MgZn3Si2O8 in Cm | DFT-r2SCAN (remark: doubtful: the cell and its end members may not have kept one structure) | energy of mixing ΔE_mix (reference states: Mg2SiO4 and Zn2SiO4, both in space group Cmc21): 1.139 meV atom⁻¹
MgZnSiO4 in Cmc2_1 | DFT-PBEsol (remark: doubtful: the cell and its end members may not have kept one structure) | energy of mixing ΔE_mix (reference states: Mg2SiO4 and Zn2SiO4, both in space group Cmc21): 3.421 meV atom⁻¹
Mg3ZnSi2O8 in Cm | rigid-ion Morse (force field) (remark: doubtful: the cell and its end members may not have kept one structure) | energy of mixing ΔE_mix (reference states: Mg2SiO4 and Zn2SiO4, both in space group Cmc21): 5.789 meV atom⁻¹